First-principles data

PdIrTe3 (space group Cmc21)
functional: PET-OMat-S (machine-learned potential)
bulk modulus: 96 GPa

ScMo5 (space group C2/m)
functional: DFT (r2SCAN)
density of states within about 0.2 eV of the Fermi level: 0.657 states/eV per atom